DFT results

SrLa2Se4 (space group I-42d) (temperature: 600, carriers: electrons, doping: 19) was studied in strained cells' stresses (r²SCAN+rVV10), where its longitudinal elastic constant cl (input to AMSET) equals 106 GPa.
ZnGeAsP (space group Cc) (temperature: 600, bands: hse06, carriers: electrons, doping: 19) was studied in strained cells' stresses (r²SCAN), where its longitudinal elastic constant cl (input to AMSET) equals 143 GPa.
Within strained cells' stresses (r²SCAN), RbCu3Se2 (space group P-3m1, No. 164) is found to have a longitudinal elastic constant cl (input to AMSET) of 33 GPa.
CsGaS2-mC16 (space group C2/c, No. 15) was studied in strained cells' stresses (r²SCAN), where its longitudinal elastic constant cl (input to AMSET) equals 27 GPa.
CuCdAuSiTe4 (space group I-4, No. 82) was studied in strained cells' stresses (r²SCAN+rVV10), where its longitudinal elastic constant cl (input to AMSET) equals 83 GPa.
ScAlCO (space group R-3m, No. 166) (temperature: 600, bands: hse06, carriers: electrons, doping: 19) was studied in strained cells' stresses (r²SCAN), where its longitudinal elastic constant cl (input to AMSET) equals 358 GPa.
Ge3AsP2 (space group C2/m, No. 12) was studied in strained cells' stresses (r²SCAN), where its longitudinal elastic constant cl (input to AMSET) equals 51 GPa.
Bi4CdSe7 (space group P-3m1) was studied in strained cells' stresses (r²SCAN+rVV10), where its longitudinal elastic constant cl (input to AMSET) equals 64 GPa.
CuAlTe2 (space group I-42d, No. 122) was studied in strained cells' stresses (r²SCAN), where its longitudinal elastic constant cl (input to AMSET) equals 92 GPa.
ZnBeTe2 (space group I-42d, No. 122) (temperature: 900, bands: hse06, carriers: electrons, doping: 19) was studied in strained cells' stresses (r²SCAN+rVV10), where its longitudinal elastic constant cl (input to AMSET) equals 100 GPa.
Al2SnTe (space group I-42d, No. 122) was studied in strained cells' stresses (r²SCAN+rVV10), where its longitudinal elastic constant cl (input to AMSET) equals 83 GPa.
Cu2CdCl4 (space group P-42m, No. 111) was studied in strained cells' stresses (r²SCAN), where its longitudinal elastic constant cl (input to AMSET) equals 34 GPa.